Within r²SCAN, Sr4Te3 [Pm-3m] is found to have a formation energy of -1.66 eV/atom.
Within r2SCAN+rVV10, KPtAg [#74] is found to have a shear modulus of 36 GPa and a Young's modulus of 95 GPa.
UOsGa$_3$ [#62] was studied in r²SCAN, where its volume equals 18.9 Å³/atom.
zinc pyroarsenate [#15] was studied in HSE, where its calculated least direct gap equals 4.17 eV and its calculated band gap with spin-orbit coupling equals 4.17 eV.
Within r2SCAN+rVV10, the (0001) face of Ca$_2$TeCl$_2$ [#166] is found to have an ionization potential of 5.58 eV.
Within r²SCAN, CsMgNbO4 [F-43m] is found to have a magnetic moment of 0.00 μB/atom.
Within optB86b-vdW, Ti3Si2 [P4/mbm] is found to have a magnetic moment of 0.00 μB/atom.
KTaO(P2O7) [P21/c] was studied in r2SCAN, of the electrons alone, at long wavelengths, where its birefringence equals 0.058 and its refractive index equals 1.623.
Within r2SCAN+rVV10, MgHg$_2$Se$_3$ [#44] is found to have a shear modulus of 14 GPa and a Young's modulus of 38 GPa.
The (10-17) face of Hf$_2$Mo$_2$C$_3$ [#166] was studied in r²SCAN, where its work function equals 3.84 eV.
Cd$_3$PI$_3$ [#6] was studied in at 0 K, r2SCAN, where its largest clamped Pockels coefficient r equals 8.30 pm/V, its largest clamped n³r over the permittivity along the field equals 10.81 pm/V and its clamped n³r in the best direction equals 90.3 pm/V.
Hf$_4$ZrN$_6$ [#63] was studied in r²SCAN, where its formation energy equals -1.91 eV/atom.